First-principles data

r²SCAN+D4 run on diindium pentatelluride (space group C2/m, No. 12) (remark: doubtful) finished: harmonic mean of the directional hole effective masses = 0.303 m0